Computed values

When V2Mo2O11 [Imm2] is calculated with r2SCAN+rVV10, the total (electronic + ionic) dielectric constant is 21.5.